compound  symmetry  case  theory  remark  result
zinc-blende AlAs  F-43m  P on Al's site, neutral  PBEsol  from a small supercell, whose images affect the defect strongly  distance from P to As (the 4 nearest As) 2.51 Å
cubic BAs  F$\bar{4}$3m, cubic  $\mathrm{P_{B}}$ center, neutral charge state  r2SCAN  rough, as its electronic state depends on the k-points  distance from P to As (the nearest As) 2.32 Å; stretching force constant between P and As (the nearest As) 10.0 eV/Å²; distance from P to As (the 2nd to 4th nearest As) 2.37 Å; stretching force constant between P and As (the 2nd to 4th nearest As) 4.9 eV/Å²